DFT results

Compound & System & Method & Remark & Result \\
\hline
glassy N40O20Si40 & substitutional Ru on the Si site, arithmetic mean over sites & HSE06 hybrid DFT & this method missed its lab check in oxides; a learned potential made the glass & vertical transition level (+2 → +1) relative to the valence band maximum 0.24 eV; vertical transition level (+2 → +1), depth below the conduction band minimum 4.57 eV; vertical transition level (+1 → 0) relative to the valence band maximum 1.68 eV; vertical transition level (+1 → 0), depth below the conduction band minimum 3.00 eV; vertical transition level (0 → +1) relative to the valence band maximum 0.33 eV; vertical transition level (0 → +1), depth below the conduction band minimum 4.46 eV \\
amorphous Si71Sc29 oxynitride with 11% N & - & a learned potential & - & mass density 2.699 g/cm^3; total atom concentration 73.832 atoms/nm³; mean cationic coordination number 4.427 \\